Simulation summary

Tm2Ge2O7 (Fd-3m), (110) surface
functional: r2SCAN
surface energy: 2.46 J/m²

La3Bi5O12 (P-1, No. 2)
functional: r²SCANh
cell volume per atom: 17.8 Å^3/atom

SnGe4O9 (C2, No. 5)
functional: the study of doping limits (r²SCAN, against HSE06's band edges)
E_C − E_F at the n-type doping limit: 1.69 eV

Sr2La2Cu3O10 (I4/mmm)
functional: r2SCAN
heat of formation: -2.17 eV atom⁻¹

Rb2VSe3 (C2/m)
functional: r²SCANh
r²SCANh bandgap E_g: 1.81 eV
E_g,dir − E_g (r2SCANh): 0.02 eV

B4As3P (I-42m, No. 121)
functional: r2SCAN
cell volume per atom: 13.2 Å^3/atom

In17TaSb6S36 (Pm, No. 6)
functional: HSEsol
heat of formation: -0.56 eV atom⁻¹

Ba12MoSn2SbP12 (P1)
functional: r²SCAN+rVV10
bulk modulus B: 43 GPa

RbCuZnTe2 (I-4m2, No. 119)
functional: r²SCAN+rVV10
calculated energy gap: 1.28 eV

CaP2O6N2H6 (P-3, No. 147), scheme: MBD-FI, parts: layers
functional: HSE06 without dispersion (on r²SCAN+rVV10's structures)
exfoliation energy (HSE06, no vdW correction): 84.6 meV Å⁻²

K3AgSn2O6 (P21, No. 4)
functional: r2SCAN
bulk modulus B: 36 GPa

Cs2LiGaAs2 (Cmce, No. 64)
functional: HSE06+D3
calculated energy gap: 1.41 eV